Computed values

1. delta-WN (P-6m2), (11-20) surface, 7.2 Å film: DFT-PBE WF 4.48 eV [expt.: WN (phase not stated): work function 5 eV]